MACE-MPA-0 (machine-learned potential) run on tetragonal CaPbS2 [P4/mmm, No. 123] finished: elastic modulus C44 = 20.50 GPa, Poisson's ratio νH in the Hill approximation = 0.282, longitudinal wave velocity of the polycrystalline aggregate = 4.251 km/s, vt (polycrystal) = 2.341 km/s, Debye temperature ΘD from the average sound velocity = 263.9 K
HSE06 hybrid DFT run on rhombohedral Ba3NiO4 [R-3c, No. 167] finished: net magnetic moment μ = 0.25 Bohr magnetons per atom
r2SCAN meta-GGA run on Au3Ag8, (100) film, t_film ≈ 9 Å, surface ∥ parent {510}_cubic, outermost Ag → Zn finished: work function Φ = 4.25 eV
optB88-vdW run on hexagonal La2GaAl2Ge [P-6m2, No. 187], (11-20)-oriented surface, 6.5 Å thin film (remark: doubtful: it includes the strain energy of another functional's geometry) finished: surface energy per unit area = 1.27 J/m2